First-principles data

Ba2Sb2As (space group Immm) was studied in r2SCAN+rVV10, where its daylight through a 10 nm film equals 30 %.
Fe6Pd5Pt (space group Immm) was studied in r2SCAN + SOC, where its magnetic anisotropy constant equals 2.38 MJ/m³, its magnetic anisotropy energy equals 0.41 meV per magnetic atom, its magnetic anisotropy field equals 4.0 T, its magnetic hardness parameter equals 1.16 and its bound on the energy product equals 444 kJ/m³.
Within r2SCAN+rVV10, BaAgN (space group C2/m) is found to have an elastic constant (C46) of 0.0 GPa.
Within r2SCAN, iridium-193 Mössbauer spectra of Cs2Rb3IrO6 (space group C2/m) is found to have a quadrupole splitting (Ir) of -2.49 mm/s, a field gradient Vzz (Ir) of -16.0 ×10²¹ V/m² and a field gradient's asymmetry (Ir) of 0.22.
O vacancy in Na3VO4·3H2O (space group R3) (site 3a at 0 0 0.81, in the growth that favours it most) was studied in r2SCAN with HSE06 band edges (remark: further charges may be stable), where its formation energy with Fermi level in mid gap equals 2.21 eV.
Within r2SCAN+rVV10, BaZn (space group P63/mmc) is found to have a plasma frequency of 2.46 eV, a rms Fermi velocity of 4.62 ×10⁵ m/s, a resistivity times mean free path of 40.8 ×10⁻¹⁶ Ω m², a lowest plasma frequency of 2.39 eV, a highest plasma frequency of 2.49 eV and a resistivity times mean free path along best axis of 40.4 ×10⁻¹⁶ Ω m².
A neutral vacant silicon site (VSi) in Nb5Si3B (space group P63/mcm) (under silicon-rich conditions) was studied in r2SCAN (remark: ends as B on Si's site beside a vacancy of B), where its defect formation energy equals 1.9 eV.
I4/mmm Bi2O2Se(101) on Pna21 ZnCl2(010) was studied in r2SCAN+rVV10 with HSE06 band edges, where its conduction offset (film less substrate) equals -2.93 eV.
BaCa(CO3)2 (space group P321) (T/K = 300) was studied in r2SCAN, where its lattice thermal conductivity equals 1.6 W/(m K), its lattice thermal diffusivity equals 0.80 mm²/s and its heat capacity weighted anharmonic linewidth percent of frequency equals 3.4.
Within r2SCAN+rVV10 with HSE06 band edges, a Hf (0001)/LaScO3 (010) (orthorhombic perovskite structure) stack is found to have an electron barrier of 1.78 eV.
Ni on Cu's site in BiCuPdSe3 (space group P212121) was studied in HSE06, where its transition level above valence band (+1/0) equals 0.68 eV and its transition level below conduction band (+1/0) equals 0.32 eV.
Interstitial hydrogen (H_i) in Ca2Mg(PO4)2·2H2O (space group P-1) (Δμ at the growth limit of lowest defect ΔHf) was studied in r2SCAN with HSE06 band edges, where its formation energy with Fermi level at valence band top (charge -1) equals 6.91 eV.
CoAuSe2 (space group P63/mmc) was studied in r2SCAN, where its quadrupole coupling size (Au) equals 541 MHz and its highest NQR line (Au) equals 270 MHz.
MgHg2Se2S (space group Cmc21) was studied in r2SCAN+rVV10, where its rms displacement along one axis at 298 K (Mg) equals 0.135 Å, its rms displacement along one axis at 298 K (Hg) equals 0.198 Å, its rms displacement along one axis at 298 K (Se) equals 0.147 Å and its rms displacement along one axis at 298 K (S) equals 0.131 Å.
MgNiIr2B (space group P4/mmm) was studied in r2SCAN, where its field gradient Vzz (Ir) equals 22.6 ×10²¹ V/m², its field gradient's asymmetry (Ir) equals 0.94, its quadrupole coupling size (Ir) equals 445 MHz and its highest NQR line (Ir) equals 254 MHz.
Within r2SCAN with HSE06 band edges, Mn on Nb's site in sulvanite Cu3NbS4 (space group P-43m) (in the growth that favours it most) (remark: further charges may be stable) is found to have a formation energy with Fermi level at valence band top (charge 0) of 0.34 eV, a formation energy with Fermi level at valence band top (charge -1) of 2.10 eV, a formation energy with Fermi level at valence band top (charge -2) of 4.60 eV and a formation energy with Fermi level at valence band top (charge -3) of 7.70 eV.
Within r2SCAN+rVV10, MgMnSe2 (space group R3m) is found to have a rms displacement along one axis at 0 K (Mg) of 0.061 Å, a rms displacement along one axis at 0 K (Mn) of 0.052 Å and a rms displacement along one axis at 0 K (Se) of 0.047 Å.
SrCaMnNbO6 (space group I-4m2) was studied in r2SCAN + SOC, where its orbital moments (spins along [110], Mn) equals -0.003 μB.
Within r2SCAN, CuMnTeS (space group R3m) is found to have a rms displacement at 298 K (Cu, c) of 0.135 Å, a rms displacement at 298 K (Cu, perpendicular to c) of 0.136 Å, a rms displacement at 298 K (Mn, c) of 0.137 Å, a rms displacement at 298 K (Mn, perpendicular to c) of 0.124 Å, a rms displacement at 298 K (Te, c) of 0.122 Å and a rms displacement at 298 K (Te, perpendicular to c) of 0.120 Å.
Within r2SCAN, PdSn4/CdSe (000-1) is found to have an interface energy of 0.52 J/m².
SrIrGe (space group P4/nmm) was studied in r2SCAN+rVV10, where its states at the Fermi level per eV per atom of its element (Sr 4d) equals 0.48, its states at the Fermi level per eV per atom of its element (Ir 5d) equals 0.28, its states at the Fermi level per eV per atom of its element (Ge 4s) equals 0.040 and its states at the Fermi level per eV per atom of its element (Ge 4p) equals 0.22.
Within r2SCAN with HSE06 band edges, substitutional rhenium on the titanium site (ReTi) in rutile TiO2 (space group P42/mnm) is found to have a zero phonon line (hole capture at charge +2) of 1.93 eV, a relaxation energy (hole capture at charge +2) of 0.84 eV, a mean phonon energy (hole capture at charge +2) of 76 meV, a lower bound on the Huang Rhys factor (hole capture at charge +2) of 11.1, a classical barrier to nonradiative capture (hole capture at charge +2) of 0.35 eV and an emission peak if radiative (hole capture at charge +2) of 1.09 eV.
Within r2SCAN, BaZnIrO5 (space group C2/c) is found to have a field gradient Vzz (Ir) of 11.9 ×10²¹ V/m², a field gradient's asymmetry (Ir) of 0.90, a quadrupole coupling size (Ir) of 234 MHz and a highest NQR line (Ir) of 132 MHz.
Cs3Lu2Cl9 (space group R-3c) was studied in r2SCAN+rVV10 and r2SCAN, where its hole Frohlich coupling equals 7.63.